crystal & case & functional & remark & result \\
\hline
5-atom Cu cluster on TiN(111), with a full layer of O in the places of the next N, and H on one O in three & lowest-energy geometry found, no chemical reaction with the support & DFT (PBEsol) & the same calculation in r2SCAN+rVV10 missed its lab check; the intact adatom is only metastable; an idealized termination & energy gain per atom on clustering of isolated adatoms (positive if clustering is favorable) 1.26 eV; energy required to detach a single atom from the cluster onto the bare surface as an isolated adatom 1.98 eV \\
Sn_2/α-cristobalite SiO$_2$(101), F coverage 4.9 per nm² & lowest-energy geometry found, no chemical reaction with the support & r2SCAN+rVV10 & this method missed its lab check; the flat form isn't level & energy gain per atom on clustering of isolated adatoms (positive if clustering is favorable) 1.13 eV; energy required to detach a single atom from the cluster onto the bare surface as an isolated adatom 2.25 eV; average binding energy per atom of the supported cluster, free-atom reference (positive = bound) 1.42 eV \\
Sn_4 cluster on the bare buckled-dimer Si(100) surface in its p(2×2) cell & lowest-energy geometry found, no chemical reaction with the support & rev-vdW-DF2 & the same calculation in r2SCAN+rVV10 missed its lab check; may include a change of the surface itself; a cluster changed between flat and heaped in this method; the flat form isn't level & energy gain per atom on clustering of isolated adatoms (positive if clustering is favorable) 0.40 eV; energy required to detach a single atom from the cluster onto the bare surface as an isolated adatom 0.27 eV \\
Ag_3 cluster on the clean α-Al$_2$O$_3$(0001) surface & lowest-energy geometry found, no chemical reaction with the support & DFT (PBEsol) & the same calculation in r2SCAN+rVV10 missed its lab check; the flat form isn't level & energy gain per atom on clustering of isolated adatoms (positive if clustering is favorable) 1.04 eV; energy required to detach a single atom from the cluster onto the bare surface as an isolated adatom 0.94 eV; formation energy per metal atom (reference: bulk metal) 1.38 eV; average binding energy per atom of the supported cluster, free-atom reference (positive = bound) 1.71 eV \\
a 6-atom Ti cluster on bare θ-TaN(0001), ending in Ta & lowest form found, unreacted with the surface & r2SCAN+rVV10 & this method missed its lab check; a larger cell may hold a lower, longer shape; the program warned about an electronic state; the slab's magnetism may be an artefact & energy gain per atom on clustering of isolated adatoms (positive if clustering is favorable) -0.15 eV; energy required to detach a single atom from the cluster onto the bare surface as an isolated adatom -0.26 eV; formation energy per metal atom (reference: bulk metal) -0.20 eV; average binding energy per atom of the supported cluster, free-atom reference (positive = bound) 5.08 eV; splitting energy into 4-atom + 2-atom adsorbed clusters 0.18 eV; splitting energy into 3-atom + 3-atom adsorbed clusters -0.38 eV \\
Nb_6 cluster supported on a MoS$_2$ monolayer & lowest-energy geometry found, no chemical reaction with the support & r2SCAN+rVV10 & this method missed its lab check & energy gain per atom on clustering of isolated adatoms (positive if clustering is favorable) 2.03 eV; formation energy per metal atom (reference: bulk metal) 2.10 eV; average binding energy per atom of the supported cluster, free-atom reference (positive = bound) 4.66 eV \\